First-principles data

1. SrCo3P3O12 in Imma, at a temperature of 300 K: r2SCAN+U median free path (heat carriers) 39 nm, median speed (heat carriers) 3.2 km/s, median lifetime (heat carriers) 9.1 ps
2. SnMn3O8 in P63mc, at a temperature of 600 K: r2SCAN+U median free path (heat carriers) 58 nm, median speed (heat carriers) 3.5 km/s, median lifetime (heat carriers) 17 ps
3. RbCuThS3 in Cmcm, at 300 K: r2SCAN+rVV10 median free path (heat carriers) 17 nm, median speed (heat carriers) 1.8 km/s, median lifetime (heat carriers) 10 ps
4. CoLi8O6 in P63cm, at a temperature of 300 K: r2SCAN+U median free path (heat carriers) 34 nm, median speed (heat carriers) 4.3 km/s, median lifetime (heat carriers) 6.5 ps